Simulation summary

We ran B3LYP on CoCO3 (R-3c) (lattice fixed to that of MnCO3) and found that its calculated minimum direct band gap is 4.643 eV and its largest local magnetic moment (spin contribution) is 2.677 μ_B.
We ran PBEsol on SnGe2SiO8 (Immm) (+3% [001] uniaxial strain) and found that its calculated electronic band gap is 1.86 eV.
We ran PBE on Tb2MnGe2 (C2/m) and found that its average volume per atom is 21.0 Å^3/atom.
When InGa2NAs2 (P3m1) is calculated with r2SCAN, the C33 is 170.1 GPa, the C44 is 33.77 GPa, the polycrystalline Poisson's ratio ν (Hill average) is 0.409 and the theoretical Vickers hardness (Hv, empirical model) is 2.240 GPa.
We ran HSE06 on a sheet of GeSc2Se2Te2 (remark: doubtful) and found that its work function φ is 4.89 eV.
We ran PBEsol on CoNi2Cu (C2/m) ((001) in-plane biaxial strain of +1%) and found that its longest Ni bond length in the first coordination shell is 2.495 angstrom and its strain along the (001) plane normal is -0.989 %.
We ran r2SCAN on WVS3Te (P3m1) (remark: doubtful: it includes the strain energy of another functional's geometry) and found that its E_form is -0.71 eV per atom.
When InAlO3 (Cm) is calculated with MACE-MPA-0 (machine-learned potential), the average volume per atom is 11.8 Å^3/atom.